Calculated properties

| Compound | Symmetry | Case | Theory | Remark | Result |
|---|---|---|---|---|---|
| Ta5Mo | P2/m, #10 | - | BEEF-vdW | - | DOS near EF (about ±0.4 eV) 1.162 states/eV per atom |
| Pb6S5 | C2/m | +2% biaxial strain in the (001) plane | revTPSS | - | DOS near EF (about ±0.4 eV) 0.184 states/eV per atom |
| Zr3ScAu4 | I4mm, #107 | - | hybrid DFT (HSE06) | - | DOS near EF (about ±0.4 eV) 0.509 states/eV per atom; Hill-averaged shear modulus GH 57.82 GPa; Hill-averaged Young's modulus 150.4 GPa; highest zone-center phonon frequency of the computed cell 235.6 cm⁻¹; Poisson's ratio (Voigt–Reuss–Hill average) 0.301; isotropic aggregate VP 4.187 km/s |
| Pd3Mg | R-3m | - | hybrid DFT (HSE06) | - | DOS near EF (about ±0.4 eV) 0.604 states/eV per atom; highest zone-center phonon frequency of the computed cell 246.8 cm⁻¹ |
| Ag2Au3Sn | P1, #1 | - | WC | - | DOS near EF (about ±0.4 eV) 0.273 states/eV per atom |
| YLuAgO2 | I4mm, #107 | - | DFT (PBEsol) | - | DOS near EF (about ±0.4 eV) 0.196 states/eV per atom; highest zone-center phonon frequency of the computed cell 605.1 cm⁻¹; mixing enthalpy with respect to I4/mmm Y2AgO2 and I4/mmm Lu2AgO2 2.151 meV atom⁻¹ |
| Ti6Mn3TlIn2 | Cmmm, #65 | - | DFT (PBEsol) | doubtful: it relaxed to a cell whose proportions differ from the given one's by over 8% | DOS near EF (about ±0.4 eV) 0.630 states/eV per atom; Hill-averaged shear modulus GH 53.66 GPa; Hill-averaged Young's modulus 141.7 GPa; highest zone-center phonon frequency of the computed cell 303.8 cm⁻¹; mixing enthalpy with respect to P4/mmm Ti2MnIn and P4/mmm Ti2MnTl -0.070 meV atom⁻¹; Poisson's ratio (Voigt–Reuss–Hill average) 0.320 |
| NbPtMo2Se8 | Pmm2, #25 | - | DFT (PBEsol) | - | DOS near EF (about ±0.4 eV) 0.546 states/eV per atom |